First-principles data

* WHfSi in Pnma, Mo substitutional on W (MoW), doped with 25% molybdenum: r2SCAN cell length a 6.918 Å, unit-cell parameter b 3.494 Å, c 8.162 Å, average bond length at the dopant site (6 nearest neighbors) 2.625 Å, volume change per atom 0.008 %